DFT results

1. InGaZnO₄ (amorphous, quench rate = 270 K/ps), H atom (of a hydroxyl; nearest O at 0.978 and 2.33 Å; its O has Ga at 1.97 Å (which has 5 O), In at 2.22 Å (6 O), In at 2.48 Å (6 O)) at an O vacancy holding two H (charge +2; as one H on metal and a hydroxyl; the missing O was bonded to 2 In and 2 Zn; nearest metals Zn at 1.7 Å, Zn at 1.9 Å, In at 2.9 Å, In at 3.4 Å and Ga at 3.5 Å): HSE06 on r²SCAN geometries (remark: such values missed their lab check, which had only other elements; a learned potential made the glass; includes a lasting rearrangement of the glass) quadrupole coupling C_Q of ²H 0.264 MHz, field-gradient asymmetry η 0.03